Formula & Case & Functional & Remark & Result \\
\hline
the gas-phase reaction MoO2Br2 + SiH3OSiOSiH3 → MoO2(SiBr(OSiH3)2)Br & second reactant: a molecular model of a twofold Si, which is a silylene; surface modeled: silica & ωB97X-D3(BJ) & a species has a lower, rearranged form & Mo···Br distance for the cleaved bond in the product 3.64 Å; Mayer bond index for the cleaved Mo-Br bond in the product 0.08; product Mo-Si bond length (bond formed by the reaction) 2.52 Å; Mayer bond order of the new Mo-Si bond in the product 0.88; product Si-Br bond length (bond formed by the reaction) 2.22 Å; Mayer bond order of the new Si-Br bond in the product 1.10 \\
protolytic elimination of HBr from MoO2Br2 + HCl to form MoO2BrCl in the gas phase & - & ωB97X-D3(BJ) & - & internuclear separation of the reacting Mo–Br bond in the first reactant 2.38 Å; Mo-Br Mayer BO (reacting bond, reactant 1) 1.03; q(Mo) (Hirshfeld, reactant 1) 0.83 e; bond distance d(H–Cl) (reactant 2, reacting bond) 1.28 Å; Mayer bond order (MBO) of the reactive H–Cl bond in the second reactant 0.99 \\
gas-phase ligand exchange between MoO2Br2 and BH3 to form MoH(O)2Br and BH2Br & - & ωB97X-D3(BJ) & - & internuclear separation of the reacting Mo–Br bond in the first reactant 2.38 Å; Mo-Br Mayer BO (reacting bond, reactant 1) 1.03; q(Mo) (Hirshfeld, reactant 1) 0.83 e; bond distance d(B–H) (reactant 2, reacting bond) 1.20 Å; Mayer bond order (MBO) of the reactive B–H bond in the second reactant 0.98; boron partial charge in reactant 2 (Hirshfeld scheme) 0.18 e \\
gaseous MoBr2⁺ & quartet, cation of: molybdenum dibromide & ωB97X-D3(BJ) & - & center–ligand internuclear distance R(Mo–Br) 2.297 Å; bromine–molybdenum–bromine angle 127 ° \\